First-principles data

GaAs/Hg0.5Mg0.5S0.875Te0.125 on Cd0.625Mg0.375S(110) / HSE06+SOC (remark: this method failed a lab check: barrier for electrons) / CBM of Hg0.5Mg0.5S0.875Te0.125 relative to GaAs -0.123 eV
LaGaO3–CaHfO3 heterointerface, (001) orientation, at the in-plane lattice constant of CaSnO3 / a dielectric-dependent hybrid+SOC / VBM of LaGaO3 relative to CaHfO3 0.359 eV / theoretical band gap of LaGaO3 5.580 eV / theoretical band gap of CaHfO3 6.714 eV
I4/mmm Gd2BiO2(103) on R-3m LaCuO2(01-12) / r2SCAN+rVV10 with HSE06 band edges (remark: this method failed a lab check: a barrier's change between two metals on one substrate; 4f levels left out) / electron Schottky barrier 1.90 eV / hole Schottky barrier 1.92 eV
F-43m ScPdSb(110) on R-3m CdCN2(01-12) / r2SCAN+rVV10 with HSE06 band edges / VBM of ScPdSb relative to CdCN2 2.06 eV / CBM of ScPdSb relative to CdCN2 -1.13 eV
amorphous ZrO2/Mo3Cr interface / DFT (r2SCAN) (remark: a learned potential made the glass) / work function Φ of the detached electrode 4.120 eV / unrelaxed W_sep 2.947 J/m^2
La(111) on SrO(110) (rock salt structure) / r2SCAN+rVV10 with HSE06 band edges / electron Schottky barrier 0.65 eV
Nb4O5 (100) contact on CdTe (110) / r2SCAN+rVV10 with HSE06 band edges (remark: this method failed a lab check: a barrier's change between two metals on one substrate) / electron Schottky barrier -0.11 eV / hole Schottky barrier 1.40 eV
Pd (111)/MgWO4 (−111) interface / r2SCAN+rVV10 (remark: this method failed a lab check: a work of adhesion's change between two substrates) / W_sep 0.97 J/m^2 / work of adhesion (capped at twice the metal surface energy) 0.97 J/m^2 / contact angle θ 119 degrees
Cu (111)/TiO2-terminated SrTiO3 (001) interface / r2SCAN+rVV10 with HSE06 band edges / electron Schottky barrier 0.33 eV
amorphous Si0.8Zr0.2O1.45N0.36 in contact with 4H-SiC / DFT (r2SCAN) (remark: a learned potential made the glass) / dielectric film density 2.902 g cm⁻³ / ε_∞ of the gate dielectric 2.856
Pm-3m TaIr3(110) on P63/mmc AgAlO2(10-10) / r2SCAN+rVV10 / shortest nearest-neighbor distance across the interface 1.94 Å / interface dipole -0.56 eV
V3Si on Si(111), with segregated Ga / DFT (r2SCAN) / interfacial energy γ 0.76 J/m^2